DFT results

PBEsol ΔSCF on r²SCAN+rVV10 geometries gives a C atom (in C3H7Cl2Si; bonded to 3 H and C) of reacted Si(nPr)Cl3 (split into C3H7Cl2Si (on O) and Cl (with no bond to the surface)) on a-Al$_2$O$_3$ (7.2 OH/nm²) (adsorption density 0.90 nm⁻²) (remark: not checked against measurements; one small patch, and a learned potential made the glass; the surface is metastable, as it has a lower form; other products may be lower) a core-level C 1s binding-energy shift (relative to C bonded to 3 H and C in gaseous Si(nPr)Cl3) of -0.97 eV. HSE06 on r²SCAN+rVV10 geometries gives Be/Hf co-doped rocksalt AlN with 4.17% Be and 4.17% Hf on the cation sites (zero stress, one Al$_{44}$Be$_2$Hf$_2$N$_{48}$ special quasirandom structure (SQS)) (remark: this method missed its lab check) a theoretical bandgap (counting any defect levels) of 4.34 eV. r²SCAN ΔSCF on HSE06 geometries predicts that a Si atom (bonded to 1 O at 1.69 Å and 3 Si at 2.36 to 2.42 Å; 2.8 Å from the defect's centre; 2.6 Å into the Si from the interface) at a regular Si-Si bond with added Cl (charge -1; 1.1 Å into the Si from the interface) in a stack of SiO$_2$ on (001) silicon (model 2) (remark: atoms' shifts narrowly missed their lab check; one small model of the interface; the passivant doesn't stay bonded at the defect; the frozen core made Si's shifts 12% too large in test molecules) has a ΔE$_B$(Si 2p) relative to the same atom in the defect-free system of -0.38 eV. HSE06 + Boltzmann transport with a constant relaxation time gives orthorhombic Au1 Ca1 (Cmcm) (r2SCAN-relaxed structure, a < c < b) (remark: the same calculation in r2SCAN missed its lab check on Hall coefficients for a constant mean free path; a component's sign depends on the scattering that is assumed) an ordinary R$_H$ at 295 K (H ∥ a, low-field limit, negative if electron-like) of -0.489 ×10⁻¹⁰ m³/C, a normal Hall coefficient at 295 K (low field along b, negative for n-type conduction) of -0.091 ×10⁻¹⁰ m³/C, a normal Hall coefficient at 295 K in a weak magnetic field parallel to c (negative for n-type conduction) of 0.235 ×10⁻¹⁰ m³/C and an ordinary R$_H$ at 295 K (low-field limit, directional average, negative if electron-like) of -0.115 ×10⁻¹⁰ m³/C. GGA-PBEsol predicts that the band of the rock of CH3 bonded to C (the 2nd highest in wavenumber of 3 such; 3 modes per cell) at the reacting site before the step O-H* + O-Hf(NEtMe)3* → (O)2Hf(NEtMe)2* + HNEtMe (earlier: Hf(NEtMe)4 binds at O-H and loses NEtMe as HNEtMe) on amorphous SiO$_2$ with a surface OH density of 4.1 nm⁻² (cell area 1.5 nm²) (remark: not checked against measurements; one small patch, and a learned potential made the glass) has an I$_{IR}$ per cell (E ⊥ surface) of 26 km/mol. HSE06-D3//r²SCAN+rVV10 gives tBuNH2 adsorbed on amorphous HfO2 with 6.7 OH per nm² (molecularly adsorbed at 0.84 per nm²) (remark: not checked against measurements; one small patch, and a learned potential made the glass) an adsorption energy, negative when adsorption is favourable of -1.44 eV. HSE06 on r²SCAN geometries gives a Zn atom (neighbours O at 1.91, 1.96 and 1.96 Å; nearest metal Ga at 2.61 Å; 4.74 Å from the defect) at an O vacancy holding one H (charge 0; as H on metal; the missing O was bonded to 1 In, 1 Ga and 2 Zn; nearest metals Zn at 1.7 Å, Zn at 1.9 Å, Ga at 2.2 Å, In at 2.4 Å and Ga at 3.5 Å) in amorphous InGaZnO_x (In/Ga/Zn molar ratio 1/4/1) (remark: not checked against measurements; a learned potential made the glass; the isotropic part lacks core polarization; this form is never the stable one in HSE06) an isotropic part of the ⁶⁷Zn hyperfine interaction of 183 MHz, a smallest-magnitude ⁶⁷Zn A-tensor principal component of 171 MHz, a ⁶⁷Zn HFC tensor principal value of intermediate magnitude of 172 MHz and a largest-magnitude principal component of the zinc-67 hyperfine interaction of 206 MHz. r²SCAN+rVV10//rev-vdW-DF2 predicts that cyclo[CH(SiH2)CHCHCHCH] adsorbed on Si/Ti-terminated C54-TiSi2(131) (axes a < b < c) (remark: the same calculation in rev-vdW-DF2 missed its lab check; an adsorbate has partly split; some starts fell apart, so it may be short-lived) has a formation energy relative to SiH$_4$(g), CH$_4$(g) and H$_2$(g) of 4.42 eV. CCSD(T)//ωB97X-D3(BJ) predicts that gaseous RuH2Cl (name: chlorodihydridoruthenium) (remark: not checked against measurements; a species has a lower, rearranged form; a ground state's spin is unsure) has an ionization energy (adiabatic, cation rearranged) of 8.19 eV. r²SCAN+rVV10 gives epitaxial Pt strained to the in-plane lattice of Ag(110) (remark: this method missed its lab check on wetting; two layers have merged into one denser, buckled layer) an energy cost per atom of growing monolayer 2 from strain-free bulk metal of -0.13 eV and an energy cost per atom of growing monolayer 3 from strain-free bulk metal of 0.26 eV. ωB97M-V//ωB97X-D3(BJ) predicts that the fragmentation pathway [RuF₂(CO)₂]⁺ → RuF(CO)₂ + [F]⁺ (gas phase) (remark: not checked against measurements) has a ΔE$_{diss}$(0 K) of 11.84 eV. transition-state theory on RPBE//r²SCAN+rVV10 predicts that the etch step (*Ge)SiF3 + *Ge-F → *Ge + *Ge + SiF4(g) (SiF4 leaving, with a neighbour's F; once the site has reacted with 2 F2; Ge in place of three of the site's Si neighbours) on (2×1)-reconstructed Si(100) carrying one F on every dimer atom (1.18 nm² surface cell) (remark: r2SCAN+rVV10 missed its lab check on barriers) has a log10 of the rate constant of the barrier-crossing step at 25 °C, with k in s⁻¹ of 5.4, a log10 of the rate constant of the barrier-crossing step at 250 °C, with k in s⁻¹ of 8.6 and a log10 of the rate constant of the barrier-crossing step at 600 °C, with k in s⁻¹ of 10.4. scalar-relativistic CCSD(T) predicts that a single gas-phase pair of neutral Si and Br atoms (lowest-energy electronic solution found, vs. two non-interacting atoms) (remark: not checked against measurements) has an interaction energy ΔE$_{int}$ at 0.5 Å of 1012.1 eV, an interaction energy ΔE$_{int}$ at 0.6 Å of 573.4 eV, an interaction energy ΔE$_{int}$ at 0.7 Å of 335.3 eV, an interaction energy ΔE$_{int}$ at 0.8 Å of 209.4 eV, an interaction energy ΔE$_{int}$ at 0.9 Å of 137.8 eV and an interaction energy ΔE$_{int}$ at 1 Å of 93.26 eV. optB88-vdW//rev-vdW-DF2 gives the reaction cyclo[CCH2CHCHCHCHCHCH]* → CH2CCHCHCHCHCHCH* on Al-terminated θ-CuAl2(001) (remark: the same calculation in rev-vdW-DF2 missed its lab check) a forward activation barrier from the adsorbed reactant of 1.24 eV. ωB97X-D3(BJ) gives gaseous TiF4(NMe3) (name: tetrafluoro(trimethylamine)titanium) a Ti Hirshfeld charge of 0.68 e, a Hirshfeld (stockholder) charge of each F atom of -0.23 e and a Hirshfeld charge on the trimethylamine ligand of 0.26 e. HSE06 on r²SCAN+rVV10 geometries predicts that Zn/Hf co-substituted wurtzite AlN with cation-site fractions of 8.33% Zn and 8.33% Hf (σ = 0, Al$_{40}$Zn$_4$Hf$_4$N$_{48}$ SQS (one configuration), lowest path found for P reversal of 48 f.u., no constraint on the path) (remark: not checked against measurements) has a polarization switching barrier of 79.6 meV per formula unit. PBEsol ΔSCF on r²SCAN geometries gives indium-site phosphorus in bixbyite indium oxide (charge +2, on the In site with 6 O at 2.13 to 2.23 Å, atom: In with 6 O at 2.08 to 2.60 Å, 3.8 Å from the defect) (remark: such values missed their lab check, which had only other elements) an In 3d core-level shift relative to the same site in the perfect crystal of 0.92 eV and an In 3d BE shift referenced to the mean over In sites in the pristine host of 0.93 eV. r²SCAN+rVV10 predicts that the reaction [C4H7O]* + Mo(cht)(CO)3 → [C4H7O]Mo(cht)(CO)2* + CO (Mo(cht)(CO)3 = tricarbonyl(cycloheptatriene)molybdenum) at a full inhibitor layer of butanal (bound by butanal → C4H7O* + ½ H2; 5.6 per nm²) on TiN(100) (clean surface) (1.78 nm² supercell) (remark: not checked against measurements; a spectator ligand has slipped on or left its metal) has an energy of the transition state with respect to the separated reactants of 2.39 eV, a ΔE$_r$ for forming the adsorbed products from the non-interacting reactants of 1.92 eV and a reaction energy from the separated reactants to the separated products of 2.00 eV. r²SCAN-D4//ωB97X-D3(BJ) gives gaseous RhFCl⁺ (triplet, cation of: chlorofluororhodium) (remark: a ground state's spin is unsure) an E$_{elec}$(S = 2) − E$_{elec}$(S = 1) of -0.16 eV. ωB97M-V//ωB97X-D3(BJ) gives gaseous Ta(NtBu)(NMe2)2 (name: (tert-butylimido)bis(dimethylamido)tantalum) an E(cation, optimized) − E(cation, neutral geometry) of -0.51 eV and an energy of the relaxed anion relative to the anion at the neutral geometry of -0.01 eV. r²SCAN predicts that an O atom (bonded to 2 In and 1 Ga; 3.46 Å from the defect) at an O vacancy holding one H (charge +1; as H on metal; the missing O was bonded to 2 In, 1 Ga and 1 Zn; nearest metals In at 2.0 Å, In at 2.2 Å, Zn at 2.5 Å, Ga at 2.8 Å and Zn at 3.6 Å) in amorphous In-Ga-Zn oxide (In:Ga:Zn = 5:1:3) (remark: not checked against measurements; a learned potential made the glass; the structure isn't a minimum in HSE06; without the cell's charged background, about 0.2 eV higher per unit of positive charge; with the core hole its sign may differ) has an initial-state contribution to the O 1s binding energy shift from the average over O atoms in the defect-free film of 0.21 eV and an initial-state oxygen 1s core-electron binding energy minus that of the same atom without the defect of -0.01 eV. ωB97M-V//ωB97X-D3(BJ) gives Ge(SiH$_3$) → Ge + SiH$_3$ (gas phase) (remark: not checked against measurements; an atom's spin-orbit lowering may be too small) a BDE at 0 K of 2.36 eV. HSE predicts that tungsten-site gadolinium in tungstenite (tungsten disulfide) (P6$_3$/mmc) (remark: a charge may not be stable; not checked against measurements; 4f levels left out) has a (2-/3-) CTL above the VBM of 1.56 eV and a (2-/3-) CTL below the CBM of 0.03 eV. scalar-relativistic r²SCAN gives a single gas-phase pair of neutral Ca and Ge atoms (most stable electronic state found) an energy of the next electron configuration found above the lowest at 0.2 Å separation of 0.93 eV, an energy of the next electron configuration found above the lowest at 0.25 Å separation of 0.26 eV, an energy of the next electron configuration found above the lowest at 0.3 Å separation of 0.92 eV, an energy of the next electron configuration found above the lowest at 0.35 Å separation of 0.91 eV, an energy of the next electron configuration found above the lowest at 0.4 Å separation of 0.95 eV and an energy of the next electron configuration found above the lowest at 0.45 Å separation of 0.31 eV.